Simulation summary

At the r2SCAN level, B2 Cd1 Cr2 O7 (Pmn2_1, No. 31) shows a total magnetic moment per atom of 0.50 μ_B/atom.
At the r2SCAN level, HfCrN (Cmmm) shows a total magnetic moment per atom of 0.56 μ_B/atom.
According to PBEsol, spinel LiCr2O4 (constrained to the LiMo2O4 lattice) has a total magnetic moment per atom of 0.71 μ_B/atom.
At the LDA level, Co1 Mn1 Ni1 Pd1 (Pmmm, No. 47) (+1% biaxial strain parallel to (001)) shows a total magnetic moment per atom of 1.33 μ_B/atom.
At the r2SCAN level, PbV2O4 (Cmmm) shows a total magnetic moment per atom of 0.57 μ_B/atom.
According to optB88-vdW, Li2MnFeO4 (P2) (-0.75% uniaxial strain along [010]) has a total magnetic moment per atom of 0.00 μ_B/atom.
According to r2SCAN, Cr2 Ni1 O3 (P-3m1, No. 164) has a total magnetic moment per atom of 0.00 μ_B/atom.
At the PBE level, an isolated sheet of Se4 Sn1 V1 shows a total magnetic moment per atom of 0.15 μ_B/atom.
According to PBEsol, CrSe (P63/mmc) (remark: not the ground state) has a total magnetic moment per atom of 1.63 μ_B/atom.
According to PBE, Ba2 Cu1 S3 (P-6, No. 174) (constrained to the Ba2CuSe3 lattice) has a total magnetic moment per atom of 0.17 μ_B/atom.
At the PBEsol level, Ca1 Mn4 Si4 Ti1 (C2/m, No. 12) shows a total magnetic moment per atom of 0.66 μ_B/atom.
According to PBE, Ni (Fm-3m) has a total magnetic moment per atom of 0.65 μ_B/atom. Experiment gives Ni (Fm-3m) a saturation moment per atom of 0.616 μB (near 0 K).
According to PBEsol, Gd1 S1 (Fm-3m, No. 225) (+3% (11-20) biaxial strain, out-of-plane dimension fixed) has a total magnetic moment per atom of 0.00 μ_B/atom.
At the r2SCAN level, Na4 Ni1 O16 V7 (Pm, No. 6) shows a total magnetic moment per atom of 0.39 μ_B/atom.
According to PBE+U, tapiolite FeTa2O6 has a total magnetic moment per atom of 0.44 μ_B/atom.
According to PBE, O8 Ti3 V1 (Cm, No. 8) (+1% (001) biaxial strain, out-of-plane dimension fixed) has a total magnetic moment per atom of 0.08 μ_B/atom.